Computed values

| Crystal | Case | Method | Voronoi spin population of the atom [electrons] |
|---|---|---|---|
| silicon | interstitial ruthenium atom (Ru_{i}), charge -1, spin 1/2, about D2d symmetry, nucleus: Si with 4 Si at 2.36 Å, 6.09 Å from the atom with the most spin, mean of 8 alike | HSE06 | 0.000 |